DFT results

Compound, Symmetry, Method, B_0 [GPa]
BaRhBiO6, P312, DFT-PBEsol, 82
Pt2Au2Cu3, P-1, EAM (force field), 159
In4As3PS8Se8, C2, PET-OMat-S+D3(BJ) (machine-learned potential), 21
Ni6AuAg3InSn, P3m1, DFT-r2SCAN, 122